First-principles data

MACE-MPA-0 (machine-learned potential) gives CoFe2Mn [R-3m] (remark: without LO-TO splitting) a highest optical phonon frequency at Γ of 215 cm^-1.